Calculated properties

DFT-HSE06 predicts that a complex of a nitrogen-for-oxygen substitution and a zinc-for-indium substitution in cubic diindium trioxide (charge +1, spin 1/2, on the In site with 6 O at a mean 2.19 Å, about C1 symmetry, nucleus: Zn with 5 O at 2.02 to 2.15 Å, part of the defect, 2.34 Å from the atom with the most spin) (remark: the isotropic part lacks core polarization) has a ⁶⁷Zn HFC tensor eigenvalue of least magnitude of -20.4 MHz, a ⁶⁷Zn principal hyperfine coupling constant (intermediate in magnitude) of -23.3 MHz and a ⁶⁷Zn principal hyperfine coupling constant (largest in magnitude) of -27.6 MHz.
DFT-HSE06 predicts that a complex of a copper-for-zinc substitution and an oxygen monovacancy in wurtzite zinc monoxide (charge 0, spin 1/2, about Cs symmetry, nucleus: Zn with 3 O at 2.00 to 2.01 Å, 2.99 Å from the atom with the most spin) (remark: this charge is never the stable one; the isotropic part lacks core polarization) has a ⁶⁷Zn HFC tensor eigenvalue of least magnitude of -2.36 MHz, a ⁶⁷Zn principal hyperfine coupling constant (intermediate in magnitude) of -3.11 MHz and a ⁶⁷Zn principal hyperfine coupling constant (largest in magnitude) of -3.20 MHz.
DFT-HSE06 predicts that a technetium-for-gallium substitution in indium gallium zinc oxide (InGaZnO$_{4}$) (P2/m, No. 10) (Ga and Zn ordered in rows, charge 0, spin 2, about Cs symmetry, nucleus: Zn with 4 O at 1.97 to 2.03 Å, 3.14 Å from the atom with the most spin, mean of 2 alike) (remark: the isotropic part lacks core polarization) has a ⁶⁷Zn HFC tensor eigenvalue of least magnitude of 2.33 MHz, a ⁶⁷Zn principal hyperfine coupling constant (intermediate in magnitude) of 2.39 MHz and a ⁶⁷Zn principal hyperfine coupling constant (largest in magnitude) of 2.83 MHz.
DFT-HSE06 predicts that Bi on Si's site next to Zn on Si's site in diamond cubic Si (Fd-3m) (charge 0, spin 1/2, about Cs symmetry, nucleus: Zn with 3 Si at 2.33 to 2.44 Å and 1 Bi at 2.66 Å, part of the defect, 2.44 Å from the atom with the most spin) (remark: probably depends on the cell's size; the isotropic part lacks core polarization) has a ⁶⁷Zn HFC tensor eigenvalue of least magnitude of -0.70 MHz, a ⁶⁷Zn principal hyperfine coupling constant (intermediate in magnitude) of -31.1 MHz and a ⁶⁷Zn principal hyperfine coupling constant (largest in magnitude) of -33.2 MHz.
DFT-HSE06 predicts that Zn on Al's site next to a vacancy of Al in α-Al2O3 (R-3c) (charge -2, spin 1, about C1 symmetry, nucleus: Zn with 6 O at 1.93 to 2.20 Å, part of the defect, 3.75 Å from the atom with the most spin) (remark: the isotropic part lacks core polarization) has a ⁶⁷Zn HFC tensor eigenvalue of least magnitude of -8.03 MHz, a ⁶⁷Zn principal hyperfine coupling constant (intermediate in magnitude) of -13.4 MHz and a ⁶⁷Zn principal hyperfine coupling constant (largest in magnitude) of -14.4 MHz.
DFT-HSE06 predicts that Zn on La's site in hexagonal La2O3 (P-3m1) (charge +2, spin 3/2, about C3v symmetry, nucleus: Zn with 4 O at 2.00 to 2.06 Å, part of the defect, 3.36 Å from the atom with the most spin) (remark: a lower, rearranged state exists; the ground state is unsure; the isotropic part lacks core polarization) has a ⁶⁷Zn HFC tensor eigenvalue of least magnitude of -2.05 MHz, a ⁶⁷Zn principal hyperfine coupling constant (intermediate in magnitude) of -2.17 MHz and a ⁶⁷Zn principal hyperfine coupling constant (largest in magnitude) of -2.17 MHz.